Computed values

- V contact to BAs (001): r2SCAN interface energy per unit area 0.563 J/m²